When a neutral silicon-on-manganese antisite defect (Si_Mn) (next to 3 Mn and 5 Si) in Mn₁₁Si₅ (#221) (32-atom supercell, Si-rich conditions) is calculated with DFT-PBEsol (remark: doubtful), the defect formation energy is 0.33 eV.

When a neutral palladium monovacancy (V_Pd) in ZrPdTe₄ (#164) (24-atom supercell, elemental reference states) is calculated with rev-vdW-DF2, the defect formation energy is 2.23 eV.

We ran DFT (LDA) on a neutral bismuth-on-indium antisite defect (Bi_In) in MgIn₂Bi (#123) (32-atom supercell, elemental reference states) (remark: doubtful: it includes the strain energy of another functional's geometry) and found that its defect formation energy is 0.06 eV.

We ran DFT-PBEsol on a neutral silver-on-zirconium antisite defect (Ag_Zr) in Zr₂AgAl₂ (#127) (40-atom supercell, elemental reference states) and found that its defect formation energy is 1.56 eV.

When a neutral titanium-on-germanium antisite defect (Ti_Ge) in half-Heusler TiPdGe (24-atom supercell, elemental reference states) is calculated with SCAN+rVV10 (remark: doubtful: it includes the strain energy of another functional's geometry), the defect formation energy is 2.89 eV.

We ran DFT-r2SCAN on a neutral zirconium monovacancy (V_Zr) (7-fold site) in Zr₅Si₄ (#193) (36-atom supercell, Si-rich conditions) and found that its defect formation energy is 2.40 eV.

When a neutral O vacancy (site 3 of 5) in SrPb3Ti4O12 (Amm2) (40-atom cell, from the pure elements) is calculated with r2SCAN+rVV10, the defect formation energy is 5.65 eV.

When a neutral aluminum monovacancy (V_Al) (site 3 of 4) in ordered AlP₀.₂₅As₀.₇₅ (#6) (32-atom supercell, elemental reference states) is calculated with DFT-PBEsol (remark: doubtful), the defect formation energy is 4.32 eV.

We ran DFT-PBEsol on a neutral Co vacancy in Sc2Co2Si (P-1) (30-atom cell, from the pure elements) and found that its defect formation energy is 1.59 eV.

We ran DFT-r2SCAN on a neutral platinum-on-copper antisite defect (Pt_Cu) (site 1 of 3) in Pt₅Cu₃ (#1) (24-atom supercell, Cu-rich conditions) and found that its defect formation energy is 0.53 eV.

When a neutral H interstitial in K2Na2SSe (P4mm) (24-atom cell, from the pure elements) is calculated with DFT-PBEsol, the defect formation energy is 1.74 eV.

We ran optB88-vdW on a neutral tantalum monovacancy (V_Ta) (next to 1 Ni and 3 Ru) in Ta₂RuNiSi₂ (#160) (24-atom supercell, elemental reference states) (remark: doubtful: it includes the strain energy of another functional's geometry) and found that its defect formation energy is 2.53 eV.

When a neutral phosphorus monovacancy (V_P) (site 2 of 2) in GaAl₆P₃As₄ (#2) (28-atom supercell, elemental reference states) is calculated with DFT-HSE06 (remark: doubtful: it includes the strain energy of another functional's geometry), the defect formation energy is 0.50 eV.

When a neutral Ga vacancy (site 1 of 2) in Ga2AlBP4 (P3m1) (32-atom cell, from the pure elements) is calculated with PET-OMat-S (machine-learned potential), the defect formation energy is 3.81 eV.

When a neutral interstitial oxygen atom (Oᵢ) in ScCu₆Si₂ (#123) (36-atom supercell, elemental reference states) is calculated with DFT-r2SCAN, the defect formation energy is -1.59 eV.

We ran DFT-HSE06 on a neutral nickel monovacancy (V_Ni) in Ni₂HfGe₂ (#139) (25-atom supercell, elemental reference states) (remark: doubtful: it includes the strain energy of another functional's geometry) and found that its defect formation energy is 0.53 eV.

We ran DFT-HSE06 on a neutral indium monovacancy (V_In) (site 2 of 3) in In₄Bi₃ (#148) (28-atom supercell, In-rich conditions) (remark: doubtful: it includes the strain energy of another functional's geometry) and found that its defect formation energy is 0.08 eV.

When a neutral interstitial boron atom (Bᵢ) in Ti₃Rh₂In₃ (#189) (24-atom supercell, elemental reference states) is calculated with r2SCAN+SOC (remark: doubtful: it includes the strain energy of another functional's geometry), the defect formation energy is 0.84 eV.

We ran SOGGA11 on a neutral gold monovacancy (V_Au) (site 2 of 4) in Au₃CuSn₄ (#164) (48-atom supercell, elemental reference states) (remark: doubtful: it includes the strain energy of another functional's geometry) and found that its defect formation energy is 0.48 eV.

We ran DFT-r2SCAN on a neutral magnesium-on-tantalum antisite defect (Mg_Ta) in MgTaRu₂ (#225) (32-atom supercell, elemental reference states) and found that its defect formation energy is 2.19 eV.

When a neutral nitrogen-on-carbon antisite defect (N_C) in Ti₂VCN₂ (#139) (30-atom supercell, elemental reference states) is calculated with DFT-HSE06 (remark: doubtful: it includes the strain energy of another functional's geometry), the defect formation energy is -1.23 eV.

We ran MACE-MPA-0 (machine-learned potential) on a neutral europium monovacancy (V_Eu) in LiEuPSe₄ (#40) (28-atom supercell, elemental reference states) and found that its defect formation energy is 4.59 eV.

When a neutral silicon-on-germanium antisite defect (Si_Ge) (next to 4 Ge) in ordered Ge₀.₇₅Si₀.₂₅ (#63) (32-atom supercell, Ge-rich conditions) is calculated with DFT-HSE06 (remark: doubtful: it includes the strain energy of another functional's geometry), the defect formation energy is -0.05 eV.

We ran PET-OMat-S (machine-learned potential) on a neutral Al vacancy (site 1 of 2) in La3Al4Si6 (P-3m1) (52-atom cell, from the pure elements) and found that its defect formation energy is 1.63 eV.

We ran mBEEF on a neutral interstitial boron atom (Bᵢ) in MgAgSn (#139) (30-atom supercell, elemental reference states) (remark: doubtful: it includes the strain energy of another functional's geometry) and found that its defect formation energy is 2.55 eV.

When a neutral native strontium interstitial (Srᵢ) in ordered Sr₀.₅Ca₀.₅Ga₂O₄ (#44) (28-atom supercell, elemental reference states) is calculated with DFT (LDA) (remark: doubtful: it includes the strain energy of another functional's geometry), the defect formation energy is -1.32 eV.

When a neutral nitrogen monovacancy (V_N) in Mn₇InN₂ (#123) (40-atom supercell, elemental reference states) is calculated with DFT-HSE06 (remark: doubtful: it includes the strain energy of another functional's geometry), the defect formation energy is 1.14 eV.

When a neutral cobalt-on-iridium antisite defect (Co_Ir) in Ti₄Ir₂Co (#166) (28-atom supercell, elemental reference states) is calculated with DFT-HSE06 (remark: doubtful: it includes the strain energy of another functional's geometry), the defect formation energy is 1.88 eV.

When a neutral Yb vacancy in cubic Laves phase YbFe2 (Fd-3m) (24-atom cell, Yb-rich) is calculated with DFT-r2SCAN, the defect formation energy is 1.24 eV.

When a neutral native tellurium interstitial (Teᵢ) in AuGa₅Te₈ (#5) (56-atom supercell, elemental reference states) is calculated with r2SCAN+rVV10+SOC (remark: doubtful: it includes the strain energy of another functional's geometry), the defect formation energy is 1.79 eV.

We ran DFT-PBEsol on a neutral K vacancy (19-fold site) in KGa3 (F222) (24-atom cell, K-rich) and found that its defect formation energy is 0.95 eV.

When a neutral bismuth monovacancy (V_Bi) (site 2 of 5) in Bi₅SbS₄Te₅ (#1) (30-atom supercell, elemental reference states) is calculated with DFT (LDA) (remark: doubtful: it includes the strain energy of another functional's geometry), the defect formation energy is 1.98 eV.